Simulation summary

the reaction SiFI3* → SiFI2* + I* on Mo/Si-terminated tetragonal MoSi2(110) by rev-vdW-DF2 (remark: it probably has a faster way to split) -> Si-I separation at the saddle point for the dissociating bond 3.63 Å, magnitude of the imaginary vibrational wavenumber at the saddle point, slab kept rigid 31 cm⁻¹, net atomic Bader charges summed over the adsorbate in the transition state -0.72 e, zero-point energy contribution to the forward activation barrier -0.01 eV